Relaxed structures from a DFT study of Ni at the coincidence interface of Rh(111) with Ti(0001)

They can include metastable forms and reference structures, such as a clean host or a free molecule. Learned potentials proposed many of the starting structures, and made any amorphous part.

A periodic cell (NiRh95Ti52, net moment 1.6 μB), relaxed in r2SCAN with the first 29 atoms held:
148
Lattice="10.749 0 0 -5.3745 9.3089 0 -5.3745 3.103 22.1486" pbc="T T T"
Ti -4.969 7.659 18.939
Ti -3.785 2.795 19.011
Ti -0.864 3.446 18.991
Ti 2.001 4.011 18.991
Ti 4.849 4.749 19.002
Ti -2.893 5.594 19.023
Ti 0.08 6.21 18.991
Ti 2.954 6.893 19.023
Ti -1.983 8.308 19.002
Ti 0.976 9.065 19.011
Ti -7.024 9.92 19.002
Ti -4.219 10.489 19.023
Ti -1.349 11.116 19.011
Rh 0.406 4.556 21.026
Rh -6.277 6.887 21.047
Rh -3.647 6.912 21.047
Rh -4.983 9.177 21.047
Rh -2.258 4.454 21.055
Rh -4.87 4.568 21.092
Rh 3.139 4.638 21.051
Rh -1.033 6.882 21.051
Rh 1.65 6.914 21.055
Rh -7.695 9.118 21.092
Rh -2.342 9.29 21.092
Rh -6.264 11.456 21.051
Rh -3.549 11.609 21.055
Rh 0.303 9.237 21.178
Rh -8.971 11.435 21.178
Rh -0.864 11.614 21.178
Rh 1.778 0.654 1.219
Rh 4.456 0.667 1.193
Rh 7.125 0.703 1.194
Rh 9.817 0.72 1.228
Rh 0.42 3.006 1.192
Rh 3.094 2.981 1.191
Rh 5.76 2.997 1.193
Rh 8.445 3.018 1.191
Rh -0.945 5.322 1.195
Rh 1.744 5.346 1.192
Rh 4.4 5.319 1.222
Rh 7.087 5.322 1.22
Rh -2.251 7.636 1.223
Rh 0.427 7.675 1.191
Rh 3.1 7.697 1.227
Rh 5.783 7.66 1.264
Rh -0.935 2.248 3.393
Rh 1.752 2.229 3.395
Rh 4.434 2.223 3.389
Rh 7.121 2.24 3.388
Rh -2.281 4.559 3.395
Rh 0.405 4.559 3.395
Rh 3.079 4.551 3.393
Rh 5.767 4.551 3.396
Rh -3.62 6.876 3.404
Rh -0.924 6.875 3.392
Rh 1.751 6.889 3.395
Rh 4.428 6.887 3.405
Rh -4.961 9.221 3.405
Rh -2.266 9.202 3.396
Rh 0.416 9.213 3.389
Rh 3.095 9.232 3.396
Rh 0.419 1.466 5.577
Rh 3.107 1.463 5.58
Rh 5.783 1.457 5.578
Rh 8.475 1.46 5.578
Rh -0.933 3.788 5.596
Rh 1.751 3.794 5.585
Rh 4.436 3.788 5.579
Rh 7.128 3.771 5.581
Rh -2.272 6.09 5.584
Rh 0.39 6.105 5.592
Rh 3.078 6.122 5.577
Rh 5.778 6.106 5.567
Rh -3.615 8.434 5.567
Rh -0.937 8.431 5.578
Rh 1.738 8.444 5.58
Rh 4.434 8.448 5.571
Rh -3.615 5.298 7.743
Rh -2.28 7.613 7.745
Rh -4.965 7.66 7.714
Rh 3.061 7.685 7.749
Rh -3.588 10.004 7.748
Rh -2.252 3.012 7.779
Rh 0.421 3.032 7.773
Rh 3.093 3.033 7.78
Rh 5.772 3.01 7.778
Ni -0.938 5.309 7.77
Rh 1.718 5.344 7.774
Rh 4.409 5.361 7.752
Rh 0.377 7.634 7.773
Rh -6.274 10.005 7.751
Rh -0.931 9.974 7.777
Rh 1.759 10.001 7.776
Rh -3.689 6.812 9.933
Rh 4.41 6.989 9.948
Rh -4.863 9.19 9.941
Rh 5.682 4.551 10.026
Rh -1.003 6.801 10.023
Rh -2.215 9.128 10.025
Rh 3.133 9.306 10.024
Rh -0.841 2.208 10.062
Rh 1.847 2.228 10.062
Rh 4.461 2.204 10.065
Rh 7.09 2.23 10.073
Rh -2.328 4.487 10.05
Rh 0.397 4.561 10.072
Rh 3.069 4.657 10.064
Rh 1.698 6.963 10.062
Rh 0.426 9.248 10.066
Ti -2.141 2.201 12.096
Ti 0.736 2.9 12.116
Ti 3.709 3.514 12.093
Ti -4.038 4.34 12.108
Ti -1.194 5.091 12.109
Ti 1.674 5.66 12.123
Ti 4.592 6.309 12.113
Ti -3.232 7.297 12.107
Ti -0.36 7.918 12.073
Ti 2.458 8.491 12.114
Ti -5.542 9.345 12.109
Ti -2.582 10.108 12.11
Ti 0.405 10.743 12.177
Ti -3.738 2.665 14.426
Ti -0.861 3.367 14.376
Ti 2.067 4.043 14.377
Ti 4.945 4.736 14.405
Ti -2.912 5.529 14.372
Ti 0.01 6.242 14.371
Ti 2.915 6.928 14.378
Ti -4.971 7.657 14.353
Ti -2.02 8.383 14.4
Ti 0.841 9.069 14.422
Ti -7.08 9.836 14.407
Ti -4.167 10.496 14.373
Ti -1.268 11.213 14.425
Ti 0.795 2.861 16.734
Ti 3.721 3.569 16.739
Ti -4.13 4.366 16.711
Ti -1.256 5.061 16.734
Ti 1.672 5.737 16.735
Ti -6.203 6.433 16.69
Ti -3.295 7.199 16.687
Ti -0.402 7.918 16.738
Ti 2.51 8.573 16.711
Ti -5.413 9.335 16.689
Ti -2.544 10.026 16.707
Ti -7.481 11.483 16.74
Ti 0.404 10.758 16.766

A periodic cell (NiRh95Ti52), relaxed in r2SCAN with the first 29 atoms held:
148
Lattice="10.749 0 0 -5.3745 9.3089 0 -5.3745 3.103 22.1486" pbc="T T T"
Ti -4.969 7.659 18.939
Ti -3.785 2.795 19.011
Ti -0.864 3.446 18.991
Ti 2.001 4.011 18.991
Ti 4.849 4.749 19.002
Ti -2.893 5.594 19.023
Ti 0.08 6.21 18.991
Ti 2.954 6.893 19.023
Ti -1.983 8.308 19.002
Ti 0.976 9.065 19.011
Ti -7.024 9.92 19.002
Ti -4.219 10.489 19.023
Ti -1.349 11.116 19.011
Rh 0.406 4.556 21.026
Rh -6.277 6.887 21.047
Rh -3.647 6.912 21.047
Rh -4.983 9.177 21.047
Rh -2.258 4.454 21.055
Rh -4.87 4.568 21.092
Rh 3.139 4.638 21.051
Rh -1.033 6.882 21.051
Rh 1.65 6.914 21.055
Rh -7.695 9.118 21.092
Rh -2.342 9.29 21.092
Rh -6.264 11.456 21.051
Rh -3.549 11.609 21.055
Rh 0.303 9.237 21.178
Rh -8.971 11.435 21.178
Rh -0.864 11.614 21.178
Rh 1.772 0.651 1.221
Rh 4.45 0.664 1.195
Rh 7.12 0.701 1.195
Rh 9.811 0.717 1.224
Rh 0.413 3.004 1.193
Rh 3.088 2.98 1.191
Rh 5.754 2.995 1.195
Rh 8.44 3.016 1.193
Rh -0.951 5.32 1.194
Rh 1.739 5.345 1.194
Rh 4.395 5.319 1.224
Rh 7.081 5.321 1.222
Rh -2.257 7.633 1.225
Rh 0.421 7.672 1.193
Rh 3.096 7.697 1.221
Rh 5.775 7.66 1.26
Rh -0.946 2.244 3.392
Rh 1.743 2.226 3.394
Rh 4.424 2.221 3.389
Rh 7.112 2.236 3.389
Rh 3.071 4.549 3.393
Rh 5.756 4.548 3.4
Rh -2.294 4.555 3.397
Rh 0.397 4.556 3.395
Rh -3.631 6.873 3.407
Rh -0.934 6.874 3.394
Rh 1.742 6.886 3.395
Rh 4.419 6.885 3.406
Rh -4.971 9.217 3.405
Rh -2.276 9.2 3.396
Rh 0.406 9.211 3.39
Rh 3.086 9.227 3.397
Rh 0.412 1.46 5.577
Rh 3.095 1.46 5.58
Rh 5.769 1.453 5.579
Rh 8.461 1.454 5.58
Rh -0.942 3.771 5.585
Rh 1.744 3.788 5.584
Rh 4.422 3.783 5.582
Rh 7.113 3.765 5.583
Rh -2.295 6.089 5.578
Rh 0.387 6.107 5.585
Rh 3.069 6.118 5.581
Rh 5.761 6.1 5.575
Rh -3.629 8.433 5.571
Rh -0.951 8.431 5.579
Rh 1.726 8.444 5.582
Rh 4.423 8.444 5.573
Rh -2.308 7.614 7.749
Rh -4.986 7.658 7.725
Rh -2.271 2.992 7.782
Rh 0.42 3.016 7.779
Rh 3.076 3.024 7.787
Rh 5.75 3.006 7.777
Rh -3.646 5.291 7.755
Rh -0.956 5.308 7.775
Rh 1.718 5.346 7.779
Rh 4.391 5.355 7.763
Rh 0.37 7.647 7.781
Rh 3.049 7.686 7.752
Rh -6.285 9.998 7.755
Rh -3.598 10.002 7.755
Rh -0.946 9.972 7.776
Rh 1.742 9.999 7.783
Ni 1.834 2.214 9.931
Rh -4.876 9.205 9.948
Rh 5.651 4.534 10.028
Rh -3.727 6.801 9.957
Rh 4.379 6.99 9.963
Rh -2.253 9.136 10.003
Rh 3.12 9.325 10.03
Rh -0.805 2.2 10.064
Rh 4.392 2.198 10.086
Rh 7.048 2.232 10.079
Rh -2.334 4.466 10.071
Rh 0.398 4.56 10.072
Rh 3.036 4.622 10.084
Rh -1.033 6.814 10.074
Rh 1.681 6.965 10.067
Rh 0.391 9.249 10.074
Ti 0.778 2.897 12.044
Ti -2.117 2.218 12.085
Ti 3.763 3.526 12.116
Ti -4.016 4.374 12.107
Ti -1.164 5.091 12.126
Ti 1.7 5.668 12.123
Ti 4.63 6.322 12.12
Ti -3.19 7.311 12.109
Ti -0.33 7.933 12.101
Ti 2.482 8.489 12.111
Ti -5.516 9.353 12.122
Ti -2.54 10.124 12.085
Ti 0.445 10.757 12.187
Ti -4.137 10.516 14.349
Ti -3.712 2.686 14.426
Ti -0.816 3.352 14.357
Ti 2.071 4.038 14.362
Ti 4.968 4.744 14.414
Ti -2.886 5.538 14.373
Ti 0.036 6.253 14.382
Ti 2.939 6.932 14.378
Ti -4.945 7.653 14.361
Ti -2.013 8.399 14.403
Ti 0.869 9.081 14.431
Ti -7.071 9.842 14.409
Ti -1.242 11.205 14.428
Ti 0.804 2.861 16.732
Ti 3.724 3.569 16.737
Ti -4.121 4.371 16.713
Ti -1.246 5.056 16.733
Ti 1.683 5.736 16.733
Ti -6.195 6.438 16.693
Ti -3.283 7.198 16.691
Ti -0.395 7.922 16.74
Ti 2.521 8.572 16.71
Ti -5.4 9.342 16.683
Ti -2.539 10.03 16.708
Ti -7.472 11.486 16.737
Ti 0.414 10.763 16.766

A slab (NiRh96Ti52, net moment 14.1 μB), relaxed in r2SCAN with the first 29 atoms held:
149
Lattice="10.749 0 0 -5.3745 9.3089 0 0 0 32.92" pbc="T T F"
Ti 9.1 0.612 13.345
Ti -0.865 3.447 13.334
Ti 2.001 4.011 13.334
Ti 4.849 4.749 13.345
Ti 0.08 6.211 13.334
Ti 5.78 7.66 13.281
Ti -1.983 8.309 13.345
Ti 1.156 1.181 13.366
Ti 4.026 1.808 13.354
Ti 6.964 2.796 13.354
Ti -2.893 5.595 13.366
Ti 2.954 6.894 13.366
Ti 0.976 9.066 13.354
Rh -0.889 2.148 15.394
Rh 1.826 2.3 15.398
Rh -2.259 4.455 15.398
Rh 0.405 4.557 15.369
Rh 3.139 4.639 15.394
Rh 5.879 4.569 15.435
Rh -3.647 6.913 15.39
Rh -1.033 6.882 15.394
Rh 1.649 6.914 15.398
Rh 4.472 6.888 15.39
Rh 3.054 9.119 15.435
Rh -4.983 9.178 15.39
Rh -2.342 9.291 15.435
Rh 7.153 2.127 15.521
Rh 4.511 2.305 15.521
Rh 0.302 9.237 15.521
Ni 7.396 1.02 4.908
Ti 10.677 0.029 6.478
Ti 2.876 0.729 6.506
Ti 0.804 2.882 6.517
Ti 3.71 3.583 6.512
Ti 6.622 4.248 6.465
Ti -1.246 5.048 6.531
Ti 1.643 5.753 6.513
Ti 4.558 6.451 6.512
Ti -3.312 7.188 6.521
Ti -0.374 7.946 6.493
Ti 2.46 8.654 6.539
Ti 5.795 1.449 6.584
Ti 8.642 2.158 6.567
Ti 9.097 0.5 8.73
Ti 1.219 1.188 8.657
Ti 4.078 1.92 8.713
Ti -0.819 3.384 8.707
Ti 2.06 4.079 8.674
Ti 4.971 4.774 8.657
Ti -2.947 5.485 8.662
Ti -0.013 6.257 8.677
Ti 2.899 6.924 8.679
Ti 5.773 7.688 8.665
Ti -2.042 8.365 8.669
Ti 7.001 2.674 8.755
Ti 0.83 9.082 8.753
Ti 4.543 6.435 11.047
Ti -3.29 7.198 11.049
Ti 10.723 0.034 11.056
Ti 2.832 0.715 11.062
Ti 5.774 1.452 11.113
Ti 8.643 2.179 11.086
Ti 0.806 2.861 11.086
Ti 3.724 3.578 11.083
Ti 6.612 4.38 11.066
Ti -1.26 5.065 11.087
Ti 1.667 5.741 11.086
Ti -0.405 7.918 11.091
Ti 2.517 8.573 11.063
Rh 8.499 1.429 17.714
Rh 0.43 1.467 17.683
Rh 3.104 1.491 17.711
Rh 5.782 1.454 17.749
Rh -0.917 3.766 17.689
Rh 1.753 3.805 17.689
Rh 4.444 3.82 17.715
Rh 7.153 3.753 17.712
Rh -2.28 6.082 17.683
Rh 0.385 6.098 17.689
Rh 3.072 6.122 17.683
Rh 5.794 6.108 17.684
Rh -3.629 8.447 17.683
Rh -0.973 8.421 17.715
Rh 1.714 8.425 17.711
Rh 4.431 8.426 17.683
Rh 1.757 0.681 19.881
Rh 4.431 0.679 19.898
Rh 7.127 0.671 19.898
Rh 9.826 0.669 19.88
Rh 0.417 3.003 19.879
Rh 3.101 3.021 19.887
Rh 5.787 3.009 19.898
Rh 8.48 2.991 19.887
Rh -0.943 5.325 19.879
Rh 1.747 5.341 19.879
Rh 4.439 5.348 19.88
Rh 7.125 5.326 19.881
Rh -2.295 7.652 19.881
Rh 0.39 7.657 19.887
Rh 3.089 7.663 19.881
Rh 5.782 7.66 19.878
Rh -0.931 2.23 22.082
Rh 1.752 2.23 22.083
Rh 4.438 2.232 22.088
Rh 7.129 2.229 22.088
Rh -2.279 4.556 22.083
Rh 0.408 4.556 22.078
Rh 3.093 4.56 22.082
Rh 5.782 4.562 22.086
Rh -3.624 6.883 22.084
Rh -0.937 6.88 22.082
Rh 1.751 6.883 22.082
Rh 4.439 6.885 22.084
Rh -4.966 9.21 22.085
Rh -2.283 9.208 22.086
Rh 0.406 9.208 22.088
Rh 3.1 9.209 22.086
Rh 0.408 1.453 24.266
Rh 3.093 1.453 24.265
Rh 5.781 1.454 24.264
Rh 8.47 1.453 24.264
Rh -0.937 3.78 24.264
Rh 1.75 3.782 24.264
Rh 4.437 3.783 24.264
Rh 7.124 3.782 24.265
Rh -2.283 6.107 24.265
Rh 0.405 6.108 24.264
Rh 3.093 6.11 24.266
Rh 5.78 6.11 24.268
Rh -3.625 8.434 24.269
Rh -0.939 8.434 24.264
Rh 1.75 8.435 24.265
Rh 4.438 8.435 24.268
Rh 1.756 0.677 26.421
Rh 4.442 0.677 26.419
Rh 7.128 0.679 26.418
Rh 9.817 0.68 26.42
Rh 0.412 3.005 26.418
Rh 3.098 3.005 26.418
Rh 5.784 3.005 26.419
Rh 8.472 3.005 26.418
Rh -0.933 5.33 26.418
Rh 1.753 5.333 26.418
Rh 4.439 5.333 26.421
Rh 7.127 5.331 26.421
Rh -2.276 7.657 26.42
Rh 0.41 7.659 26.418
Rh 3.097 7.662 26.421
Rh 5.785 7.66 26.423

A slab (NiRh96Ti52, net moment 14.1 μB), relaxed in r2SCAN with the first 29 atoms held:
149
Lattice="10.749 0 0 -5.3745 9.3089 0 0 0 32.92" pbc="T T F"
Ti 9.1 0.612 13.345
Ti -0.865 3.447 13.334
Ti 2.001 4.011 13.334
Ti 4.849 4.749 13.345
Ti 0.08 6.211 13.334
Ti 5.78 7.66 13.281
Ti -1.983 8.309 13.345
Ti 1.156 1.181 13.366
Ti 4.026 1.808 13.354
Ti 6.964 2.796 13.354
Ti -2.893 5.595 13.366
Ti 2.954 6.894 13.366
Ti 0.976 9.066 13.354
Rh -0.889 2.148 15.394
Rh 1.826 2.3 15.398
Rh -2.259 4.455 15.398
Rh 0.405 4.557 15.369
Rh 3.139 4.639 15.394
Rh 5.879 4.569 15.435
Rh -3.647 6.913 15.39
Rh -1.033 6.882 15.394
Rh 1.649 6.914 15.398
Rh 4.472 6.888 15.39
Rh 3.054 9.119 15.435
Rh -4.983 9.178 15.39
Rh -2.342 9.291 15.435
Rh 7.153 2.127 15.521
Rh 4.511 2.305 15.521
Rh 0.302 9.237 15.521
Ni 5.324 3.064 4.906
Ti 10.733 0.023 6.519
Ti 2.937 0.787 6.462
Ti 8.608 2.188 6.494
Ti 0.801 2.882 6.527
Ti 6.572 4.285 6.53
Ti -1.252 5.032 6.513
Ti 1.65 5.741 6.516
Ti 4.561 6.407 6.478
Ti -3.314 7.206 6.51
Ti -0.405 7.906 6.511
Ti 2.485 8.609 6.505
Ti 5.773 1.469 6.582
Ti 3.732 3.58 6.573
Ti 9.078 0.533 8.67
Ti 1.277 1.191 8.661
Ti -0.859 3.345 8.677
Ti 2.028 4.084 8.707
Ti 4.948 4.804 8.73
Ti -2.9 5.529 8.673
Ti -0.013 6.231 8.675
Ti 2.913 6.943 8.657
Ti 5.755 7.641 8.664
Ti -2.069 8.402 8.655
Ti 0.853 9.058 8.71
Ti 4.112 1.898 8.757
Ti 7.02 2.665 8.751
Ti 10.714 0.036 11.049
Ti -3.291 7.199 11.046
Ti 2.828 0.71 11.066
Ti 5.784 1.45 11.114
Ti 8.647 2.176 11.092
Ti 0.797 2.861 11.087
Ti 3.717 3.571 11.086
Ti 6.62 4.378 11.063
Ti -1.254 5.056 11.085
Ti 1.674 5.752 11.086
Ti 4.537 6.444 11.056
Ti -0.408 7.923 11.082
Ti 2.518 8.579 11.061
Rh 8.499 1.429 17.715
Rh 0.43 1.467 17.683
Rh 3.104 1.491 17.711
Rh 5.782 1.454 17.749
Rh -0.917 3.767 17.689
Rh 1.753 3.805 17.689
Rh 4.444 3.82 17.715
Rh 7.153 3.754 17.712
Rh -2.28 6.082 17.683
Rh 0.385 6.098 17.689
Rh 3.072 6.122 17.683
Rh 5.794 6.108 17.684
Rh -3.629 8.447 17.683
Rh -0.973 8.421 17.715
Rh 1.714 8.425 17.711
Rh 4.431 8.426 17.683
Rh 1.757 0.681 19.882
Rh 4.431 0.679 19.898
Rh 7.127 0.671 19.898
Rh 9.826 0.669 19.881
Rh 0.417 3.003 19.879
Rh 3.101 3.021 19.887
Rh 5.787 3.009 19.898
Rh 8.48 2.991 19.888
Rh -0.943 5.325 19.879
Rh 1.748 5.341 19.879
Rh 4.439 5.348 19.88
Rh 7.125 5.326 19.882
Rh -2.295 7.653 19.88
Rh 0.39 7.657 19.887
Rh 3.089 7.663 19.881
Rh 5.782 7.66 19.878
Rh -0.931 2.23 22.082
Rh 1.752 2.23 22.083
Rh 4.438 2.232 22.088
Rh 7.129 2.229 22.088
Rh -2.278 4.556 22.083
Rh 0.408 4.557 22.078
Rh 3.093 4.56 22.082
Rh 5.782 4.562 22.086
Rh -3.624 6.884 22.084
Rh -0.937 6.88 22.082
Rh 1.751 6.883 22.082
Rh 4.44 6.885 22.085
Rh -4.965 9.21 22.085
Rh -2.283 9.208 22.086
Rh 0.407 9.208 22.088
Rh 3.1 9.209 22.086
Rh 0.408 1.452 24.266
Rh 3.093 1.453 24.265
Rh 5.781 1.454 24.264
Rh 8.47 1.453 24.264
Rh -0.937 3.78 24.264
Rh 1.75 3.782 24.264
Rh 4.437 3.783 24.264
Rh 7.124 3.782 24.265
Rh -2.283 6.107 24.266
Rh 0.405 6.108 24.264
Rh 3.094 6.11 24.266
Rh 5.78 6.11 24.269
Rh -3.625 8.434 24.269
Rh -0.939 8.434 24.264
Rh 1.751 8.435 24.265
Rh 4.438 8.435 24.269
Rh 1.756 0.677 26.422
Rh 4.442 0.677 26.419
Rh 7.129 0.679 26.419
Rh 9.817 0.68 26.421
Rh 0.412 3.006 26.418
Rh 3.098 3.005 26.419
Rh 5.784 3.005 26.419
Rh 8.473 3.005 26.419
Rh -0.933 5.33 26.418
Rh 1.753 5.333 26.418
Rh 4.439 5.333 26.421
Rh 7.127 5.331 26.421
Rh -2.276 7.657 26.421
Rh 0.41 7.659 26.419
Rh 3.097 7.662 26.422
Rh 5.785 7.66 26.423

A slab (NiRh95Ti52, net moment 20.3 μB), relaxed in r2SCAN with the first 29 atoms held:
148
Lattice="10.749 0 0 -5.3745 9.3089 0 0 0 32.92" pbc="T T F"
Ti 9.1 0.612 13.345
Ti -0.865 3.447 13.334
Ti 2.001 4.011 13.334
Ti 4.849 4.749 13.345
Ti 0.08 6.211 13.334
Ti 5.78 7.66 13.281
Ti -1.983 8.309 13.345
Ti 1.156 1.181 13.366
Ti 4.026 1.808 13.354
Ti 6.964 2.796 13.354
Ti -2.893 5.595 13.366
Ti 2.954 6.894 13.366
Ti 0.976 9.066 13.354
Rh -0.889 2.148 15.394
Rh 1.826 2.3 15.398
Rh -2.259 4.455 15.398
Rh 0.405 4.557 15.369
Rh 3.139 4.639 15.394
Rh 5.879 4.569 15.435
Rh -3.647 6.913 15.39
Rh -1.033 6.882 15.394
Rh 1.649 6.914 15.398
Rh 4.472 6.888 15.39
Rh 3.054 9.119 15.435
Rh -4.983 9.178 15.39
Rh -2.342 9.291 15.435
Rh 7.153 2.127 15.521
Rh 4.511 2.305 15.521
Rh 0.302 9.237 15.521
Ti 10.729 0.023 6.503
Ti 2.887 0.734 6.499
Ti 5.777 1.453 6.528
Ti 8.658 2.18 6.525
Ti 0.809 2.886 6.525
Ti 3.707 3.584 6.525
Ti 6.6 4.316 6.499
Ti -1.246 5.039 6.525
Ti 1.645 5.742 6.525
Ti 4.54 6.456 6.503
Ti -3.312 7.189 6.503
Ti -0.408 7.904 6.525
Ti 2.471 8.618 6.499
Ti 9.084 0.504 8.676
Ti 1.241 1.201 8.671
Ti 4.118 1.906 8.696
Ti 7 2.664 8.697
Ti -0.843 3.36 8.694
Ti 2.061 4.074 8.695
Ti 4.946 4.791 8.677
Ti -2.921 5.507 8.671
Ti -0.009 6.232 8.694
Ti 2.889 6.958 8.672
Ti 5.777 7.659 8.666
Ti -2.072 8.373 8.676
Ti 0.84 9.098 8.696
Ti 10.714 0.034 11.051
Ti 2.833 0.719 11.065
Ti 5.778 1.453 11.116
Ti 8.637 2.177 11.088
Ti 0.797 2.864 11.091
Ti 3.723 3.567 11.089
Ti 6.616 4.372 11.064
Ti -1.258 5.062 11.091
Ti 1.674 5.743 11.091
Ti 4.541 6.437 11.051
Ti -3.292 7.198 11.051
Ti -0.398 7.925 11.088
Ti 2.513 8.579 11.065
Rh 8.501 1.429 17.713
Rh 0.429 1.467 17.681
Rh 3.1 1.488 17.716
Rh -0.917 3.766 17.688
Rh 1.752 3.806 17.687
Rh 4.444 3.823 17.719
Rh 7.154 3.754 17.71
Rh -2.28 6.082 17.682
Rh 0.385 6.098 17.688
Rh 3.071 6.122 17.68
Rh 5.795 6.108 17.682
Rh -3.629 8.446 17.681
Rh -0.973 8.419 17.713
Rh 1.714 8.424 17.71
Rh 4.431 8.425 17.686
Rh 5.785 1.451 17.753
Rh 1.755 0.68 19.882
Rh 4.431 0.679 19.896
Rh 7.127 0.67 19.898
Rh 9.826 0.666 19.883
Rh 0.416 3.002 19.877
Rh 3.101 3.021 19.884
Rh 5.786 3.009 19.895
Rh 8.481 2.99 19.886
Rh -0.943 5.325 19.877
Rh 1.748 5.342 19.877
Rh 4.439 5.349 19.88
Rh 7.125 5.326 19.88
Rh -2.296 7.652 19.879
Rh 0.39 7.656 19.886
Rh 3.092 7.665 19.884
Rh 5.779 7.661 19.88
Rh -0.931 2.222 22.081
Rh 1.751 2.228 22.078
Rh 4.438 2.231 22.085
Rh 7.13 2.228 22.084
Rh -2.279 4.556 22.08
Rh 0.408 4.556 22.075
Rh 3.094 4.561 22.078
Rh 5.781 4.562 22.082
Rh -3.63 6.887 22.083
Rh -0.937 6.88 22.079
Rh 1.757 6.887 22.081
Rh 4.439 6.893 22.097
Rh -4.973 9.205 22.097
Rh -2.285 9.208 22.082
Rh 0.408 9.208 22.084
Rh 3.107 9.204 22.099
Rh 0.405 1.446 24.26
Rh 8.472 1.447 24.258
Rh 3.094 1.454 24.255
Rh 5.781 1.454 24.254
Rh -0.937 3.778 24.263
Rh 1.749 3.782 24.257
Rh 4.436 3.782 24.254
Rh 7.124 3.782 24.258
Rh -2.285 6.108 24.265
Rh 0.406 6.109 24.263
Rh 3.097 6.115 24.26
Rh 5.776 6.114 24.263
Rh -3.632 8.435 24.263
Rh -0.939 8.434 24.257
Rh 1.756 8.435 24.259
Ni 4.438 8.435 24.276
Rh 1.757 0.678 26.409
Rh 4.441 0.676 26.41
Rh 7.126 0.679 26.407
Rh 9.816 0.654 26.375
Rh 0.41 3.002 26.413
Rh 3.096 3.005 26.41
Rh 5.783 3.004 26.41
Rh 8.472 3.001 26.413
Rh -0.934 5.33 26.415
Rh 1.754 5.335 26.413
Rh 4.438 5.331 26.409
Rh 7.123 5.333 26.416
Rh -2.28 7.658 26.416
Rh 0.413 7.659 26.413
Rh 3.118 7.673 26.376
Rh 5.763 7.671 26.378

A slab (NiRh95Ti52, net moment 20.6 μB), relaxed in r2SCAN with the first 29 atoms held:
148
Lattice="10.749 0 0 -5.3745 9.3089 0 0 0 32.92" pbc="T T F"
Ti 9.1 0.612 13.345
Ti -0.865 3.447 13.334
Ti 2.001 4.011 13.334
Ti 4.849 4.749 13.345
Ti 0.08 6.211 13.334
Ti 5.78 7.66 13.281
Ti -1.983 8.309 13.345
Ti 1.156 1.181 13.366
Ti 4.026 1.808 13.354
Ti 6.964 2.796 13.354
Ti -2.893 5.595 13.366
Ti 2.954 6.894 13.366
Ti 0.976 9.066 13.354
Rh -0.889 2.148 15.394
Rh 1.826 2.3 15.398
Rh -2.259 4.455 15.398
Rh 0.405 4.557 15.369
Rh 3.139 4.639 15.394
Rh 5.879 4.569 15.435
Rh -3.647 6.913 15.39
Rh -1.033 6.882 15.394
Rh 1.649 6.914 15.398
Rh 4.472 6.888 15.39
Rh 3.054 9.119 15.435
Rh -4.983 9.178 15.39
Rh -2.342 9.291 15.435
Rh 7.153 2.127 15.521
Rh 4.511 2.305 15.521
Rh 0.302 9.237 15.521
Ti 10.723 0.021 6.503
Ti 2.881 0.732 6.498
Ti 5.771 1.452 6.527
Ti 8.651 2.178 6.524
Ti 0.803 2.884 6.524
Ti 3.702 3.582 6.524
Ti 6.593 4.314 6.498
Ti -1.252 5.037 6.524
Ti 1.639 5.741 6.524
Ti 4.533 6.455 6.503
Ti -3.318 7.187 6.503
Ti -0.414 7.901 6.524
Ti 2.465 8.616 6.498
Ti 9.079 0.502 8.676
Ti 1.236 1.199 8.671
Ti 4.113 1.905 8.696
Ti 6.995 2.662 8.696
Ti -0.848 3.359 8.694
Ti 2.055 4.073 8.694
Ti 4.941 4.789 8.676
Ti -2.926 5.506 8.671
Ti -0.015 6.231 8.694
Ti 2.884 6.957 8.671
Ti 5.772 7.657 8.666
Ti -2.077 8.371 8.676
Ti 0.835 9.096 8.695
Ti 10.712 0.034 11.051
Ti 2.831 0.718 11.065
Ti 5.776 1.453 11.115
Ti 8.635 2.176 11.088
Ti 0.795 2.863 11.091
Ti 3.721 3.567 11.088
Ti 6.613 4.371 11.064
Ti -1.26 5.062 11.09
Ti 1.672 5.742 11.09
Ti 4.538 6.437 11.05
Ti -3.294 7.198 11.05
Ti -0.4 7.925 11.088
Ti 2.512 8.578 11.064
Rh 8.499 1.43 17.715
Rh 0.429 1.468 17.683
Rh 3.104 1.491 17.71
Rh 5.781 1.454 17.748
Rh -0.918 3.766 17.698
Rh 1.752 3.805 17.689
Rh 4.444 3.82 17.714
Rh 7.154 3.753 17.712
Rh -2.28 6.081 17.684
Rh 0.384 6.097 17.689
Rh 3.071 6.122 17.683
Rh 5.794 6.108 17.683
Rh -3.63 8.447 17.682
Rh -0.973 8.421 17.713
Rh 1.714 8.425 17.71
Rh 4.431 8.426 17.683
Rh 1.757 0.68 19.879
Rh 4.431 0.68 19.9
Rh 7.126 0.67 19.896
Rh 9.826 0.669 19.88
Rh 0.417 3.003 19.886
Rh 3.101 3.021 19.885
Rh 5.785 3.009 19.896
Rh 8.478 2.991 19.895
Rh -0.943 5.326 19.886
Rh 1.747 5.341 19.879
Rh 4.439 5.348 19.879
Rh 7.124 5.326 19.881
Rh -2.296 7.653 19.878
Rh 0.39 7.658 19.885
Rh 3.088 7.663 19.88
Rh 5.782 7.66 19.877
Rh -0.932 2.229 22.087
Rh 1.749 2.232 22.076
Rh 4.437 2.231 22.087
Rh 7.131 2.231 22.081
Rh -2.28 4.556 22.087
Rh 0.408 4.557 22.083
Rh 3.092 4.559 22.081
Rh 5.782 4.561 22.085
Rh -3.623 6.884 22.083
Rh -0.938 6.877 22.075
Rh 1.749 6.883 22.081
Rh 4.439 6.885 22.084
Rh -4.965 9.211 22.083
Rh -2.283 9.208 22.085
Rh 0.406 9.208 22.086
Rh 3.099 9.209 22.085
Rh 3.104 1.447 24.271
Rh 5.771 1.448 24.269
Rh 0.412 1.454 24.266
Rh 8.464 1.454 24.264
Rh -0.938 3.78 24.272
Rh 1.751 3.777 24.264
Rh 4.436 3.779 24.262
Rh 7.122 3.777 24.265
Rh -2.28 6.111 24.266
Rh 0.401 6.113 24.264
Rh 3.091 6.109 24.264
Rh 5.782 6.108 24.267
Rh -3.621 8.437 24.267
Rh -0.939 8.447 24.27
Rh 1.747 8.438 24.263
Rh 4.438 8.438 24.267
Rh 1.77 0.675 26.416
Ni 4.441 0.677 26.401
Rh 7.113 0.676 26.414
Rh 9.817 0.679 26.42
Rh 0.416 3.003 26.42
Rh 3.106 2.995 26.413
Rh 5.773 2.994 26.414
Rh 8.466 3.002 26.421
Rh -0.934 5.337 26.42
Rh 1.752 5.333 26.418
Rh 4.438 5.33 26.419
Rh 7.125 5.332 26.421
Rh -2.272 7.671 26.416
Rh 0.404 7.673 26.413
Rh 3.093 7.663 26.419
Rh 5.787 7.662 26.421
